Within B3LYP-D4/C-PCM, the aqueous cleavage of the Ga-O bond of Ga(OH)2(H2O)-OZn(OH)(H2O)2 (a cluster model of an oxide of In, Ga, Zn or Sn, such as IGZO or ITO) by oxalic acid (3 further explicit waters, etchant at 1 mol/L, a path on which the metal first binds the new group) (remark: this method missed its lab check; rough, as its top isn't a saddle; the metal has fewer neighbors than in many solids, so may react far more easily than its film; the metal may hold too few waters; ωB97M-V's barriers on metals are below measured ones; forms with a further bridge, which can be much lower, were left out) is found to have a G(top) − G(bottom) at 25 °C for the two points that set the ωB97M-V barrier of 38.5 kJ mol⁻¹. isolated Au atom on substrate-free 1H-WSe2 single layer with a same-side Se vacancy pair on nearest-neighbour sites of the upper face (landing site for approach from below) was studied in r2SCAN+rVV10, where its electrons lost by Au according to Bader charge analysis equals -0.11 e, its Au magnetic moment (Hirshfeld) equals 0.55 μ_B, its net magnetic moment (spin) equals 1 μ_B and its nearest-neighbor Au–Se distance equals 2.81 Å. The reaction Si-H* + hexyne → Si-(hexyne·H)* (hexyne = 3-hexyne) on Si(100)-(2×1):H with one H per dimer atom (10 Pa gas pressure, 1.18 nm² cell) was studied in transition-state theory on r2SCAN+rVV10 (remark: this method missed its lab check on sticking probabilities; a higher saddle may lie on the way; an unconfirmed saddle), where its log10 of the net rate per site in s⁻¹ at 150 °C, ignoring competing reactions equals -10.7, its log10 of the net rate per site in s⁻¹ at 250 °C, ignoring competing reactions equals -8.8, its log10 of the net rate per site in s⁻¹ at 350 °C, ignoring competing reactions equals -7.5 and its log10 of the net rate per site in s⁻¹ at 450 °C, ignoring competing reactions equals -6.5. Within r2SCAN on r2SCAN+rVV10 geometries, a Pt atom (in C8H13Pt; bonded to 3 C, and to 3 Mo of the surface) of the adsorbed product of the step Pt(MeCp)Me3 → Pt(MeCp)Me2* + Me* on bare Mo(110) (coverage 0.89 per nm²) (remark: the product may have lower forms) is found to have a net Bader charge of the platinum atom in the ground state of -0.17 e, a Bader charge on core-ionised Pt, counting the hole's positive charge of -0.10 e and an increase in the adsorbate's Bader electron population with the core hole (an overestimate of the charge transfer) of 0.84.